First-principles data

zincblende GaAs, defect pair of a B substitutional on Ga and an O substitutional on As, charge 0, spin 1/2, about C3v symmetry, nucleus: As with 1 B at 2.06 Å and 3 Ga at 2.47 to 2.49 Å, 2.06 Å from the atom with the most spin, mean of 3 alike by r²SCAN on HSE06 geometries (remark: this charge is never the stable one) → C_Q(⁷⁵As) 8.69 MHz, net unpaired spin inside the atomic Voronoi polyhedron -0.007 electrons